First-principles data

- Sr2ScAlO6 in Fm-3m, #225: PBEsol bulk modulus K 147 GPa